Computed values

Crystal; Space group; Case; Functional; Remark; Formation energy [eV]
TiV₂; Fd-3m; neutral vanadium-site vacancy (v_V), Ti-rich case, periodic cell with 24 atoms; optB88-vdW; doubtful: it includes the strain energy of another functional's geometry; 0.82
OSc₃Zn; Pm-3m; neutral interstitial Ar atom (Arᵢ), 40-atom cell, chemical potentials of the pure elements; SevenNet-0 (machine-learned potential); -; 1.46
Mo₂Ta₃W₃; Amm2; neutral Mo on the Ta site (Mo_Ta) (next to 2 Mo, 2 Ta and 4 W), 32-atom cell, chemical potentials of the pure elements; BEEF-vdW; doubtful: it includes the strain energy of another functional's geometry; -0.10
CuNiYZn; R3m; neutral Ni on the Y site (Ni_Y), 32-atom cell, chemical potentials of the pure elements; TM; doubtful: it includes the strain energy of another functional's geometry; 3.31
AsGaIn₂P₂; Cm; neutral As on the In site (As_In) (next to 1 As and 3 P), 36-atom cell, chemical potentials of the pure elements; SOGGA; doubtful: it includes the strain energy of another functional's geometry; 1.82
Al₄As₅In₃P₂; Cm; neutral Al-site vacancy (V_Al) (site 1 of 4), 42-atom cell, chemical potentials of the pure elements; PET-OMat-S (machine-learned potential); -; 4.02
Ba₂HfSe₄; P2₁/m; neutral interstitial Li atom (Liᵢ), 28-atom cell, chemical potentials of the pure elements; r2SCAN; -; -0.23
Ge₇Sn; P-4m2; neutral Ge-site vacancy (V_Ge) (site 2 of 4), Ge-rich case, periodic cell with 32 atoms; PBEsol; -; 1.50
Pt₂S₃Se₅Sn₂; P3m1; neutral Sn-site vacancy (V_Sn) (site 2 of 2), 48-atom cell, chemical potentials of the pure elements; MS-PBEl; doubtful: it includes the strain energy of another functional's geometry; 3.85
GeSiTa₂Ti₂; P4mm; neutral interstitial Kr atom (Krᵢ), 24-atom cell, chemical potentials of the pure elements; OFR2; doubtful: it includes the strain energy of another functional's geometry; 11.44
Nb5MoSn2; P-4m2; neutral Nb vacancy (site 1 of 2), 32-atom cell, from the pure elements; HSE06; doubtful: it includes the strain energy of another functional's geometry; 3.15
AsGa₄Sb₃; P-4m2; neutral Sb on the Ga site (Sb_Ga) (next to 2 As and 2 Sb), 32-atom cell, chemical potentials of the pure elements; N12; doubtful: it includes the strain energy of another functional's geometry; 1.57